## Ru(EtCp)2 adsorbed on chlorinated monoclinic HfO2(-111), with 2.3 terminal Cl and 6.9 bridging Cl per nm², coverage 0.76 per nm², intact
r2SCAN+rVV10 results
adsorption-induced deformation energy of the surface: 0.01 eV
molecular deformation energy on adsorption: 0.01 eV
interaction energy between the deformed adsorbate and the deformed surface: -0.68 eV
E_ads,nl (nonlocal dispersion part of the adsorption energy): -0.55 eV

## AlEt3 adsorbed on α-cristobalite SiO2(101) with 4.9 Si-CH3 per nm², coverage 0.61 per nm², intact
r2SCAN+rVV10 results
adsorption-induced deformation energy of the surface: 0.03 eV
molecular deformation energy on adsorption: 0.03 eV
interaction energy between the deformed adsorbate and the deformed surface: -0.65 eV
E_ads,nl (nonlocal dispersion part of the adsorption energy): -0.38 eV

## SiCl₄ on the Si(100)-(2×1):Cl surface, one Cl on every dimer atom, coverage 0.85 per nm², intact
r2SCAN+rVV10 results
adsorption-induced deformation energy of the surface: 0.00 eV
molecular deformation energy on adsorption: 0.00 eV
interaction energy between the deformed adsorbate and the deformed surface: -0.28 eV
E_ads,nl (nonlocal dispersion part of the adsorption energy): -0.21 eV
adsorption ΔZPE: 0.01 eV
highest-frequency harmonic mode of the adsorbate: 614 cm^-1

## CH₂F₂ on p(2×2)-O/Ru(0001), 0.25 ML O in hcp hollows, coverage 0.99 per nm², intact
r2SCAN+rVV10 results
adsorption-induced deformation energy of the surface: 0.01 eV
molecular deformation energy on adsorption: 0.04 eV
interaction energy between the deformed adsorbate and the deformed surface: -0.57 eV
E_ads,nl (nonlocal dispersion part of the adsorption energy): -0.22 eV
adsorption ΔZPE: 0.02 eV
highest-frequency harmonic mode of the adsorbate: 3139 cm^-1

## RuCp2 adsorbed on bare Si0.5Ge0.5(100), with buckled dimers (p(2×2)), coverage 0.82 per nm², intact
r2SCAN+rVV10 results
remark: partly dissociated, with a bond stretched by over 18%; one random arrangement of the alloy
adsorption-induced deformation energy of the surface: 0.65 eV
molecular deformation energy on adsorption: 4.32 eV
interaction energy between the deformed adsorbate and the deformed surface: -6.72 eV
E_ads,nl (nonlocal dispersion part of the adsorption energy): -0.59 eV

## InMe3 adsorbed on TiN(111), with a full layer of NH in the places of the next N, coverage 1.08 per nm², intact
r2SCAN+rVV10 results
remark: an idealized termination
adsorption-induced deformation energy of the surface: 0.39 eV
molecular deformation energy on adsorption: 0.31 eV
interaction energy between the deformed adsorbate and the deformed surface: -1.44 eV
E_ads,nl (nonlocal dispersion part of the adsorption energy): -0.46 eV

## octafluorocyclobutane adsorbed on β-Si3N4(0001) with 6.0 F and 6.0 NH per nm², coverage 0.67 per nm², intact
r2SCAN+rVV10 results
adsorption-induced deformation energy of the surface: 0.00 eV
molecular deformation energy on adsorption: 0.01 eV
interaction energy between the deformed adsorbate and the deformed surface: -0.52 eV
E_ads,nl (nonlocal dispersion part of the adsorption energy): -0.34 eV

## CF4 adsorbed on Ir(111), with a quarter layer of O in fcc hollows (2×2), coverage 0.98 per nm², intact
r2SCAN+rVV10 results
adsorption-induced deformation energy of the surface: 0.00 eV
molecular deformation energy on adsorption: 0.00 eV
interaction energy between the deformed adsorbate and the deformed surface: -0.30 eV
E_ads,nl (nonlocal dispersion part of the adsorption energy): -0.23 eV
adsorption ΔZPE: 0.01 eV
highest-frequency harmonic mode of the adsorbate: 1248 cm^-1